[r2SCAN+rVV10] Li₃VO₄·8H₂O in P1: electron density of states mass = 20 m_e, effective density of conduction states at 300 K = 2.2e+21 per cm³, distance to the next conduction band = 0.00 eV, hole mass = 24 m_e, hole density of states mass = 18 m_e, effective density of valence states at 300 K = 1.9e+21 per cm³
[r²SCAN] AgAs₂ in P2₁/c: electron density of states mass = 0.65 m_e, effective density of conduction states at 300 K = 1.3e+19 per cm³, distance to the next conduction band = 0.05 eV, hole mass = 0.43 m_e, hole density of states mass = 0.55 m_e, effective density of valence states at 300 K = 1e+19 per cm³
[r2SCAN+rVV10] Cs₂CrRhS₄ in C2/c: electron density of states mass = 9.7 m_e, effective density of conduction states at 300 K = 7.5e+20 per cm³, distance to the next conduction band of its spin = 0.01 eV, hole mass = 4.0 m_e, hole density of states mass = 4.3 m_e, effective density of valence states at 300 K = 2.2e+20 per cm³
[r²SCAN] K₃Cd₂OsO₆ in C2/m: electron density of states mass = 5.1 m_e, effective density of conduction states at 300 K = 2.9e+20 per cm³, distance to the next conduction band of its spin = 0.23 eV, hole mass = 2.8 m_e, hole density of states mass = 8.1 m_e, effective density of valence states at 300 K = 5.8e+20 per cm³
[r²SCAN] YSnO₂N in P6₃cm: electron density of states mass = 0.37 m_e, effective density of conduction states at 300 K = 5.6e+18 per cm³, distance to the next conduction band = 0.58 eV, hole mass = 3.2 m_e, hole density of states mass = 7.9 m_e, effective density of valence states at 300 K = 5.5e+20 per cm³
[r2SCAN+rVV10] PbBi₄S₇ in Cm: electron density of states mass = 0.32 m_e, effective density of conduction states at 300 K = 4.5e+18 per cm³, distance to the next conduction band = 0.21 eV, hole mass = 0.90 m_e, hole density of states mass = 1.4 m_e, effective density of valence states at 300 K = 4e+19 per cm³
[r2SCAN+rVV10] C₁₀H₁₂CdN₂O₈S₂ in P2₁/c: electron density of states mass = 11 m_e, effective density of conduction states at 300 K = 9.2e+20 per cm³, distance to the next conduction band = 0.00 eV, hole mass = 5.5 m_e, hole density of states mass = 6.7 m_e, effective density of valence states at 300 K = 4.4e+20 per cm³
[r2SCAN+rVV10] C₁₁H₈N₃NiS₄ in P1̄: electron density of states mass = 5.3 m_e, effective density of conduction states at 300 K = 3e+20 per cm³, distance to the next conduction band of its spin = 0.02 eV, distance to the conduction bottom of the other spin = 0.95 eV, hole mass = 17 m_e, hole density of states mass = 6.2 m_e
[r2SCAN+rVV10] Cs₂LiInP₂ in Ibam: electron density of states mass = 0.77 m_e, effective density of conduction states at 300 K = 1.7e+19 per cm³, distance to the next conduction band = 0.46 eV, hole mass = 0.98 m_e, hole density of states mass = 1.3 m_e, effective density of valence states at 300 K = 3.5e+19 per cm³
[r²SCAN] La₂Mo₂O₉ (LAMOX) in P1: electron density of states mass = 6.9 m_e, effective density of conduction states at 300 K = 4.6e+20 per cm³, distance to the next conduction band = 0.11 eV, hole mass = 3.4 m_e, hole density of states mass = 4.8 m_e, effective density of valence states at 300 K = 2.6e+20 per cm³
[r²SCAN] Tl₂Pb₂NpO₆ in C2/m: electron density of states mass = 0.66 m_e, effective density of conduction states at 300 K = 1.3e+19 per cm³, distance to the next conduction band of its spin = 0.21 eV, distance to the conduction bottom of the other spin = 0.14 eV, hole mass = 39 m_e, hole density of states mass = 14 m_e
[r2SCAN+U+rVV10] KFe₂Cl₆ in P1̄: electron density of states mass = 25 m_e, effective density of conduction states at 300 K = 3e+21 per cm³, distance to the next conduction band of its spin = 0.00 eV, hole density of states mass = 14 m_e, effective density of valence states at 300 K = 1.3e+21 per cm³, distance to the next valence band of its spin = 0.10 eV
[r²SCAN] SiO₂ (silica) in P2₁/c: electron density of states mass = 0.55 m_e, effective density of conduction states at 300 K = 1e+19 per cm³, distance to the next conduction band = 1.91 eV, hole mass = 14 m_e, hole density of states mass = 21 m_e, effective density of valence states at 300 K = 2.4e+21 per cm³
[r2SCAN+rVV10] C₁₂H₁₁N₃OS in P1̄: electron density of states mass = 2.7 m_e, effective density of conduction states at 300 K = 1.1e+20 per cm³, distance to the next conduction band = 0.10 eV, hole mass = 6.0 m_e, hole density of states mass = 4.5 m_e, effective density of valence states at 300 K = 2.4e+20 per cm³
[r²SCAN] BaCu2H4 in Cc: electron density of states mass = 1.2 m_e, effective density of conduction states at 300 K = 3.3e+19 per cm³, distance to the next conduction band = 0.12 eV, hole mass = 1.1 m_e, hole density of states mass = 2.0 m_e, effective density of valence states at 300 K = 7.1e+19 per cm³
[r²SCAN] Ti₂Pt₂AlSb in I4̄2d: electron density of states mass = 1.2 m_e, effective density of conduction states at 300 K = 3.4e+19 per cm³, distance to the next conduction band = 0.00 eV, hole mass = 2.4 m_e, hole density of states mass = 9.4 m_e, effective density of valence states at 300 K = 7.3e+20 per cm³
[r2SCAN+rVV10] C6H6ONBr in P21: electron density of states mass = 13 m_e, effective density of conduction states at 300 K = 1.2e+21 per cm³, distance to the next conduction band = 0.00 eV, hole mass = 3.0 m_e, hole density of states mass = 6.5 m_e, effective density of valence states at 300 K = 4.2e+20 per cm³
[r2SCAN+U+rVV10] Na₂MnSnI₆ in R3: electron density of states mass = 2.9 m_e, effective density of conduction states at 300 K = 1.3e+20 per cm³, distance to the next conduction band of its spin = 0.22 eV, hole mass = 2.3 m_e, hole density of states mass = 2.4 m_e, effective density of valence states at 300 K = 9.3e+19 per cm³
[r²SCAN] Na₂GdTbO₄ in I4̄m2: electron density of states mass = 0.43 m_e, effective density of conduction states at 300 K = 7.2e+18 per cm³, distance to the next conduction band of its spin = 0.13 eV, hole mass = 1.3 m_e, hole density of states mass = 10 m_e, effective density of valence states at 300 K = 7.9e+20 per cm³
[r2SCAN+rVV10] C₁₂H₁₇Cl₃N₂Pd in P1̄: electron density of states mass = 9.9 m_e, effective density of conduction states at 300 K = 7.9e+20 per cm³, distance to the next conduction band = 0.00 eV, hole density of states mass = 18 m_e, effective density of valence states at 300 K = 1.9e+21 per cm³, distance to the next valence band = 0.01 eV
[r²SCAN] La(OH)Se in P2₁/m: electron density of states mass = 2.7 m_e, effective density of conduction states at 300 K = 1.1e+20 per cm³, distance to the next conduction band = 0.11 eV, hole mass = 1.0 m_e, hole density of states mass = 3.6 m_e, effective density of valence states at 300 K = 1.7e+20 per cm³
[r²SCAN] Sr₂BN₂I in P2₁/m: electron density of states mass = 0.37 m_e, effective density of conduction states at 300 K = 5.6e+18 per cm³, distance to the next conduction band = 0.77 eV, hole mass = 7.9 m_e, hole density of states mass = 8.5 m_e, effective density of valence states at 300 K = 6.2e+20 per cm³
[r2SCAN+U+rVV10] CsTl₂Mn₃Cl₉ in R3̄m: electron density of states mass = 1.2 m_e, effective density of conduction states at 300 K = 3.4e+19 per cm³, distance to the next conduction band of its spin = 0.04 eV, hole mass = 6.8 m_e, hole density of states mass = 12 m_e, effective density of valence states at 300 K = 1e+21 per cm³
[r2SCAN+rVV10] Fr₂LiTlCl₆ in Fm3̄m: electron density of states mass = 0.48 m_e, effective density of conduction states at 300 K = 8.3e+18 per cm³, distance to the next conduction band = 4.59 eV, hole mass = 2.8 m_e, hole density of states mass = 10 m_e, effective density of valence states at 300 K = 7.9e+20 per cm³